Simulation summary

According to mBEEF, Co substituting for Cu in BaCu2O2 in I41/amd (1 in 12) (remark: doubtful: it includes the strain energy of another functional's geometry) has a substitution energy E_sub of 0.10 eV.
According to r2SCAN meta-GGA, B substituting for N in trigonal ordered Hf₁.₅Zr₁.₅C₂N in P-3m1 (1-in-6 replacement) has a substitution energy E_sub of 2.95 eV.